ordered In₀.₄Ga₀.₆N (R3m, #160) / DFT (PBE) (remark: doubtful: the gap is so narrow that the bands may be inverted) / hole effective mass (harmonic mean over directions): 0.117 m_0
WS₂, two-dimensional crystal / GLLB-SC / hole effective mass (harmonic mean over directions): 0.405 m_0
GeSe, two-dimensional crystal, uniaxial strain of +1.6% parallel to the shortest primitive vector / WC / hole effective mass (harmonic mean over directions): 0.116 m_0
CdSnO₂ (P4/nmm, #129), under 3 GPa / GLLB-SC / hole effective mass (harmonic mean over directions): 0.751 m_0
La2PbHfO6 (R-3), at 3 GPa / r2SCAN+SOC / hole effective mass (harmonic mean over directions): 0.874 m_0
ZnV₂O₆ (C2, #5), +2.4% biaxial strain parallel to (001) / DFT (LDA) (remark: doubtful: this method may have relaxed the cell to another structure than the given one) / hole effective mass (harmonic mean over directions): 2.122 m_0
Sr₂MnTeO₆ (I4/m, #87) / PW91+U (remark: not the ground state; doubtful) / hole effective mass (harmonic mean over directions): 0.883 m_0
MgIr₂O₄ (Fd-3m, #227), +3% biaxial strain parallel to (001) / DFT (PBE) / hole effective mass (harmonic mean over directions): 3.522 m_0 / strain-induced change in total energy: 10.56 meV/atom / average in-plane stress (tensile positive): 4.641 GPa
CdInAlO₄ (R3m, #160), +1.6% biaxial strain parallel to (11-20) / revPBE+D3 (remark: doubtful) / hole effective mass (harmonic mean over directions): 2.717 m_0
ordered AlP₀.₅As₀.₅ (R3m, #160), uniaxial strain ∥ [0001]: +1.5% / r2SCAN+D4 / hole effective mass (harmonic mean over directions): 0.308 m_0 / strain-induced change in total energy: 2.256 meV/atom / σ_uniaxial (tensile > 0): 2.283 GPa
fresnoite (Ba₂TiSi₂O₈), +3% biaxial strain parallel to (001) / DFT (PBE) / hole effective mass (harmonic mean over directions): 2.651 m_0 / strain-induced change in total energy: 17.61 meV/atom / average in-plane stress (tensile positive): 6.240 GPa
ordered Ge₀.₅Sn₀.₅O₂ (Pmn2₁, #31) / GLLB-SC / hole effective mass (harmonic mean over directions): 1.773 m_0